low-density a-InGaZnO₄ (ρ = 5.24 g/cm³), O atom (bonded to 2 In and 2 Zn at 1.98 to 2.27 Å), defect-free quenched configuration #8
functional: HSE06 on r²SCAN geometries
remark: such values missed their lab check; a learned potential made the glass
quadrupole coupling C_Q of ¹⁷O: -1.91 MHz

bare (112̄0) face of GaN, reaction AlCl3(g) → AlCl2* + Cl* (dissociative adsorption; AlCl2 goes to the N atom and Cl to the Ga atom) at two bonded surface atoms (bare Ga and bare N), slab area 1.14 nm² per cell
functional: r²SCAN+rVV10
remark: its k-points omit Γ, so the gap may be too wide
computed gap of the thin slab with its surface states (before the step): 3.08 eV
computed gap of the thin slab with its surface states (at the transition state): 2.75 eV
computed gap of the thin slab with its surface states (with the products adsorbed): 2.65 eV